Calculated properties

formula	system	theory	remark	result
interstitial H atom near the interface of Si$_{3}$N$_{4}$ with GaN(1-100)	amorphous Si$_{3}$N$_{4}$ layer, 3.4 Å away from interface 2, bonded to 1 nitrogen when the charge is +1 and to 1 silicon when it is -1	HSE06 hybrid DFT	one site in one model; one charge is only metastable; not converged with the cell's size; this method missed its lab check	thermodynamic charge transition level ε(+1/-1) referenced to the GaN valence band maximum 3.68 eV; trap depth below the GaN conduction band edge, +1/-1 transition -0.47 eV; (+1/-1) charge transition level above the VBM of amorphous Si$_{3}$N$_{4}$ 2.72 eV; E$_{C}$ − E$_{t}$ (+1/-1, a-Si$_{3}$N$_{4}$) 1.72 eV
interstitial O atom near the interface of SiO$_{2}$ with GaN(1-100)	0.7 Å deep in a-SiO$_{2}$ from interface 1, coordination 2 Ga + 1 Si (q = +2), 1 Ga + 1 Si (q = -2)	r2SCAN meta-GGA	one site in one model; a metastable level in HSE06; the same calculation in HSE06 missed its lab check	thermodynamic charge transition level ε(0/-1) referenced to the GaN valence band maximum 2.22 eV
V_Ga near the interface of Al$_{2}$SiO$_{5}$ with the (0001) face of GaN	0.8 Å deep in GaN from interface 1, the Ga-polar (0001) face of GaN in contact with Al$_{2}$SiO$_{5}$, coordinated by 3 N and 1 O	HISS	one site in one model; the same calculation in HSE06 missed its lab check	thermodynamic charge transition level ε(+1/-1) referenced to the GaN valence band maximum 1.57 eV; thermodynamic charge transition level ε(-1/-2) referenced to the GaN valence band maximum 2.38 eV; thermodynamic charge transition level ε(-2/-3) referenced to the GaN valence band maximum 3.11 eV
a Ga vacancy near the interface of pseudomorphic Al0.5Ga0.5N on GaN(0001)	1.6 Å into the GaN from interface 2, the N face, (000-1), of GaN against Al0.5Ga0.5N, at a site bonded to 4 N	HISS	one site in one model; the defect moves or rebonds away from this site; not converged with the cell's size; the same calculation in HSE06 missed its lab check	thermodynamic charge transition level ε(+4/+3) referenced to the GaN valence band maximum 0.44 eV; thermodynamic charge transition level ε(+3/0) referenced to the GaN valence band maximum 1.02 eV
V_Ga near the interface of HfO$_{2}$ with the (0001) face of GaN	4.2 Å into GaN from interface 2, N-face GaN (000-1) / HfO$_{2}$, 4-fold N coordination	HSE06 hybrid DFT	one site in one model; the defect moves or rebonds away from this site; includes a wider rearrangement of the stack; this method missed its lab check	thermodynamic charge transition level ε(+3/-1) referenced to the GaN valence band maximum 1.36 eV; trap depth below the GaN conduction band edge, +3/-1 transition 1.85 eV; (+3/-1) charge transition level above the VBM of amorphous HfO$_{2}$ 2.01 eV; E$_{C}$ − E$_{t}$ (+3/-1, a-HfO$_{2}$) 3.55 eV
F on N's site with added H near the interface of Al2O3 on GaN(0001)	at a depth of 0.4 Å in GaN, measured from interface 1 between its Ga face (0001) and Al$_{2}$O$_{3}$	HSE06 hybrid DFT	one site in one model; a metastable level; includes a wider rearrangement of the stack; this method missed its lab check	thermodynamic charge transition level ε(0/-1) referenced to the GaN valence band maximum 2.57 eV